Relaxed structures from a DFT study of the aqueous cleavage of the Ti-O bond of TiF3-OTi(OH)3 (a cluster model of TiO2) by OH⁻; 3 further explicit waters, hydrolysis

They can include metastable forms and fragments. Learned potentials proposed many of the starting structures.

The products' complex (3 F, 10 H, 8 O and 2 Ti atoms, charge -1, singlet), relaxed in B3LYP-D4 in a continuum of water:
23
pbc="F F F"
O 1.278 -1.578 -0.537
Ti -0.454 -2.193 -0.984
O -1.002 -3.918 -0.571
O -0.766 -1.871 1.194
O -0.054 -2.609 -2.742
Ti -0.269 1.928 1.137
F -0.898 1.564 -0.638
F 0.969 2.642 2.359
F -1.551 3.25 1.451
O -0.91 0.616 1.965
O 0.82 3.701 -0.222
O 1.503 0.884 0.418
O -1.699 -0.893 -1.195
H -0.111 -2.299 1.766
H -1.42 -4.092 0.287
H -0.817 -0.911 1.502
H -0.003 -1.937 -3.439
H 1.034 4.495 0.293
H 0.258 4.017 -0.946
H 2.213 0.854 1.076
H 1.399 -0.053 0.074
H 1.938 -1.647 -1.244
H -1.457 0.05 -1.004

The reactants' complex (3 F, 10 H, 8 O and 2 Ti atoms, charge -1, singlet), relaxed in B3LYP-D4 in a continuum of water:
23
pbc="F F F"
O -0.868 1.481 -2.351
Ti -1.989 0.377 -1.312
O -1.737 -1.414 -1.843
O -3.583 0.83 -1.475
O -1.456 0.535 0.521
Ti -0.271 0.353 1.792
F -0.379 -1.462 2.159
F 0.626 1.974 1.716
F -1.271 0.841 3.264
O 1.683 1.516 -1.47
O 1.551 0.032 3.465
O 1.287 -0.277 0.476
O 0.561 -2.463 -0.889
H -1.197 2.251 -2.839
H -2.467 -1.998 -2.095
H 2.256 1.187 -2.179
H 0.77 1.545 -1.863
H 1.318 -0.624 4.141
H 1.748 0.842 3.961
H 1.07 -1.12 -0.015
H 1.497 0.395 -0.234
H -0.291 -2.146 -1.291
H 1.142 -2.654 -1.64

The reactants' complex (3 F, 10 H, 8 O and 2 Ti atoms, charge -1, singlet), relaxed in B3LYP-D4 in a continuum of water:
23
pbc="F F F"
O -0.48 1.725 -2.615
Ti -1.275 0.446 -1.531
O 0.531 -0.846 -1.771
O -1.979 -0.632 -2.864
O -0.342 0.967 0.088
Ti 0.723 0.523 1.413
F -0.224 -1.088 1.872
F 2.004 1.884 1.313
F -0.076 1.385 2.88
O 2.175 -0.256 3.348
O -1.881 -1.272 -0.181
O 1.944 -0.648 0.437
O -2.854 1.317 -1.074
H -0.138 2.537 -2.21
H 0.351 -1.776 -1.973
H -1.899 -1.592 -2.961
H 2.422 0.485 3.923
H -1.307 -1.324 0.622
H -1.85 -2.149 -0.593
H 2.821 -0.283 0.247
H 3.018 -0.598 3.012
H 1.131 -0.84 -0.96
H -2.813 2.035 -0.424
